Simulation summary

4H-SiC, complex of Sc on the Si site and a Si antisite on the C site, ground-state configuration in each charge state
functional: DD-r2SCAN
remark: not checked against measurements
minimum principal component of the elastic dipole tensor for q = 0 (positive = expansive): 13.8 eV
intermediate principal elastic dipole component, charge 0 (sign convention: positive = expansive): 44.0 eV
elastic dipole tensor, max. principal value (q = 0, > 0 for expansion): 44.0 eV

monoclinic HfO₂ (P2₁/c), complex of Sn on the Hf site and a Li interstitial, ground-state configuration in each charge state
functional: HSE06
remark: not checked against measurements
lowest principal elastic dipole moment at charge -1 and EF = Ev (positive sign: defect expands the lattice): 19.5 eV
intermediate principal value of the elastic dipole tensor (positive = expansive) for charge state -1, Fermi level at the VBM: 22.7 eV
highest principal component of the elastic dipole tensor, P_max (charge state -1, Fermi level at the valence band maximum, positive for expansion of the host): 23.9 eV